Computed values

Within PET-OMat-S (machine-learned potential), Pt₃NiSi₄ (space group Pm) is found to have a transverse elastic wave velocity in the polycrystal of 2.434 km s⁻¹ and a θD from the mean sound velocity of 333.0 K.

ZrHf₅C₃O₂ (space group P1) was studied in DFT-PBEsol, where its transverse elastic wave velocity in the polycrystal equals 3.208 km s⁻¹ and its θD from the mean sound velocity equals 450.8 K.

Hf2ScRu4In (space group P2/m) was studied in PET-OMat-S (machine-learned potential), where its transverse elastic wave velocity in the polycrystal equals 2.674 km s⁻¹ and its θD from the mean sound velocity equals 347.1 K.

In₄SiCS₂ (space group I-42m) was studied in PET-OMAD-S+D3(BJ) (machine-learned potential), where its transverse elastic wave velocity in the polycrystal equals 2.513 km s⁻¹ and its θD from the mean sound velocity equals 294.3 K.

Within MACE-MPA-0 (machine-learned potential), MgCu2SiS2TeSe (space group Cm) is found to have a transverse elastic wave velocity in the polycrystal of 2.224 km s⁻¹ and a θD from the mean sound velocity of 265.3 K.

Within PET-OMAD-S (machine-learned potential), Mo3RuGe4 (space group R3) is found to have a transverse elastic wave velocity in the polycrystal of 3.203 km s⁻¹ and a θD from the mean sound velocity of 432.6 K.

Ir₄Mn (space group I4/m) was studied in DFT-PBEsol (remark: not the ground state), where its transverse elastic wave velocity in the polycrystal equals 3.217 km s⁻¹ and its θD from the mean sound velocity equals 445.0 K.

Within PET-OMAD-S (machine-learned potential), SnRh₆Ti₃Ge₂ (space group Immm) is found to have a transverse elastic wave velocity in the polycrystal of 2.796 km s⁻¹ and a θD from the mean sound velocity of 384.2 K.

Hg₃Mg₂CaO₆ (space group C2/m) was studied in revPBE0, where its transverse elastic wave velocity in the polycrystal equals 1.944 km s⁻¹ and its θD from the mean sound velocity equals 263.9 K.

Al₄NiCuPt₄Ru₆ (space group I4/mmm) was studied in PET-OMat-S (machine-learned potential), where its transverse elastic wave velocity in the polycrystal equals 2.958 km s⁻¹ and its θD from the mean sound velocity equals 408.1 K.

Hf5TiPdSb (space group Pmm2) was studied in PET-OMat-S (machine-learned potential), where its transverse elastic wave velocity in the polycrystal equals 2.097 km s⁻¹ and its θD from the mean sound velocity equals 256.0 K.

Within DFT-PBEsol, TaW2Mo (space group Immm) is found to have a transverse elastic wave velocity in the polycrystal of 2.773 km s⁻¹ and a θD from the mean sound velocity of 366.2 K.

Sn6CuAg5 (space group R-3) was studied in DFT-PBEsol, where its transverse elastic wave velocity in the polycrystal equals 1.723 km s⁻¹ and its θD from the mean sound velocity equals 206.5 K.

ScYLa₂O₆ (space group R3) was studied in DFT-r2SCAN, where its transverse elastic wave velocity in the polycrystal equals 2.959 km s⁻¹ and its θD from the mean sound velocity equals 399.3 K.

Within PET-MAD-S 1.6 (machine-learned potential), GaIn₃SbAs₃ (space group Pm) is found to have a transverse elastic wave velocity in the polycrystal of 1.918 km s⁻¹ and a θD from the mean sound velocity of 204.0 K.

Within SevenNet-0 (machine-learned potential), TaCu₂LiSe₂S₂ (space group P2) is found to have a transverse elastic wave velocity in the polycrystal of 1.573 km s⁻¹ and a θD from the mean sound velocity of 179.4 K.

HgCd₃Se₂S₂ (space group Amm2) was studied in PET-OMat-S (machine-learned potential), where its transverse elastic wave velocity in the polycrystal equals 1.686 km s⁻¹ and its θD from the mean sound velocity equals 185.4 K.

Co₄V₃HfSi₄ (space group Pm) was studied in SevenNet-0 (machine-learned potential), where its transverse elastic wave velocity in the polycrystal equals 2.716 km s⁻¹ and its θD from the mean sound velocity equals 391.1 K.

HgCdBaCs₂S₄ (space group Cm) was studied in PET-OMAD-S (machine-learned potential), where its transverse elastic wave velocity in the polycrystal equals 1.541 km s⁻¹ and its θD from the mean sound velocity equals 162.3 K.

InZnAl₄Ga₂Co₆ (space group C2/m) was studied in PET-OMat-S (machine-learned potential), where its transverse elastic wave velocity in the polycrystal equals 3.297 km s⁻¹ and its θD from the mean sound velocity equals 457.3 K.

Na₂Co₂CaBa₃N₂ (space group Fmmm) was studied in DFT-PBEsol, where its transverse elastic wave velocity in the polycrystal equals 2.346 km s⁻¹ and its θD from the mean sound velocity equals 273.8 K.

AgCuLi₂Sr₂O₄ (space group C2) was studied in SevenNet-0 (machine-learned potential), where its transverse elastic wave velocity in the polycrystal equals 2.312 km s⁻¹ and its θD from the mean sound velocity equals 311.6 K.

Within DFT-PBEsol, Nb₄B₇C (space group P-6m2) is found to have a transverse elastic wave velocity in the polycrystal of 5.581 km s⁻¹ and a θD from the mean sound velocity of 866.0 K.

Co2PtCu4 (space group P1) was studied in EAM (force field), where its transverse elastic wave velocity in the polycrystal equals 2.249 km s⁻¹ and its θD from the mean sound velocity equals 332.0 K.